First-principles data

Calculations on the TmYPd (0 0 1) surface in Pnma with r2SCAN (remark: on (001), next to Tm and Y) yield an Ea(CH4* dissociation, r2SCAN) of 0.83 eV, an activation barrier Ea for dissociative adsorption of CH4(g) calculated with the r2SCAN functional of 0.645 eV and a transition-state energy ETS for dissociative adsorption of CH4 (r²SCAN) of 0.64 eV. With r2SCAN+rVV10, we obtain for double perovskite Ba2HoSbO6 (remark: 4f moments left out) a total magnetic moment per atom of 0.0 Bohr magnetons per atom. With r2SCAN, we obtain for Ti12Ga8SiN3 in R32 (no spin) a volumetric mass density of 5.88 g/cm3, a cohesion energy of 4.92 eV/atom and a DOS at EF of 0.756 per eV per atom. With r2SCAN, we obtain for In8(BF6)(AsF6)7 in R-3 (remark: the magnetic order is undecided) a max. atomic moment of 0.07 μB, a Js of 0.03 T and a Fermi-level spin polarization magnitude of 100 %. Calculations on C at an interstitial site in Zn5Te4Se in P3m1 with r2SCAN+rVV10 yield a V(host + one C atom) − V(host) of 10.2 Å³ and a change in total magnetization of the cell upon insertion of one C atom of 0.00 μB. Calculations on the SrAuP (10-12) surface in P63/mmc with r2SCAN yield an adsorption energy of the undissociated CH4 molecule with the r²SCAN meta-GGA of -0.18 eV. Calculations on Ca3Ga2N4 in C2/c with HSE06 yield a calculated smallest direct gap of 3.17 eV and a calculated band gap with SOC of 3.17 eV. Calculations on Ti2TaC3 in Immm with r2SCAN, Reuss's bound at 300 K yield a Reuss bulk modulus KR at room temperature (r2SCAN) of 278.9 GPa.